compound	symmetry	case	functional	remark	result
H₃PO₄-assisted hydrolysis of the Ge–Ge bond in the germanium cluster model Ge(OH)₃-GeH₃ in aqueous solution	-	3 additional explicit waters, etchant concentration 1 mol/L, associative mechanism, alternative to the lowest-energy path located	ωB97M-V/SMD//B3LYP-D4	this method missed its lab check; ωB97M-V's barriers for Ge and SiGe are far above those from measured etch rates	Gibbs free energy barrier at 25 °C (largest rise from the reactants or any preceding minimum) 170.4 kJ mol⁻¹
wurtzite AlN	P6₃mc, #186	(Sc(Al) + Ca(Al)) complex, charge +1, spin 1, about Cs symmetry, nucleus: Al with 4 N at 1.86 to 1.90 Å, 1.9 Å from the atom with the most spin, mean of 2 alike	r2SCAN on HSE06 geometries	the isotropic part lacks core polarization	²⁷Al isotropic hyperfine coupling constant -11.7 MHz; b(²⁷Al) = (A_∥ − A_iso)/2 0.30 MHz
cubic O₃Y₂	-	point defect Beᵢ, minimum-energy geometry along the jump path	DFT-PBEsol	a rival form or path lies close; not checked against measurements	lowest principal value of the defect elastic dipole, q = +2, Fermi energy at the valence-band maximum (expansion positive) 4.3 eV; second-largest principal value of the elastic dipole tensor P_ij at q = +2 with the Fermi level at the valence band edge (positive sign for expansion) 7.4 eV; highest principal component of the elastic dipole tensor, P_max (charge state +2, Fermi level at the valence band maximum, positive for expansion of the host) 9.1 eV
bare monoclinic ZrO2(-111)	-	ordered monolayer of the amine C10H6F17N (R-NH2 → RNH2*, R = 1H,1H,2H,2H-perfluorodecyl), 2.25 molecules per nm², 1 per cell	rev-vdW-DF2	this kind of calculation missed its lab check; such tilts were far too large	chain tilt angle from the surface normal 57 degrees